Calculated properties

[PBE] Cd5ZnSSe5 (Cm), +1.2% uniaxial strain along [010]: hole mass (harmonic mean over directions) = 0.178 m_e, energy relative to the unstrained cell = 0.497 meV/atom, uniaxial stress, positive in tension = 0.551 GPa
[MS2] CoNi3Si8 (Pm-3m), +1.6% biaxial strain in the (110) plane, other dimensions held: density of states within about 0.4 eV of the Fermi level = 0.168 states/eV per atom
[PET-OMat-S+D3(BJ) (machine-learned potential)] InGa3Se3S (P3m1), +2% biaxial strain in the (0001) plane (remark: without LO-TO splitting): top optical phonon = 298 cm-1
[GW (G0W0 from PBE)] Ga4Se3S (P3m1): computed band gap = 1.84 eV